{"formula": "La₂O₄Zn", "sg": "Pnma", "xc": "r2SCAN", "shear modulus [GPa]": 38.9, "Young's modulus [GPa]": 103, "Poisson ratio": 0.32, "density [g/cm³]": 5.61, "hydrostatic bulk modulus [GPa]": 91.4, "universal anisotropy index": 0.45}
{"formula": "Cs₄Se₅U", "sg": "I4", "xc": "r²SCAN+rVV10", "distance to the next valence band [eV]": 0.52}
{"formula": "SnGeTe2", "sg": "Pnma", "xc": "r²SCAN+rVV10 shifted to the HSE06 gap", "refractive index at 589 nm (along a)": 6.10, "refractive index at 589 nm (along b)": 4.19, "refractive index at 589 nm (along c)": 4.31}
{"formula": "Hg₂PuRb₂Te₄", "sg": "C2/m", "xc": "r²SCAN+rVV10", "magnetisation [T]": 0.20, "spin polarisation at Fermi level [%]": 74}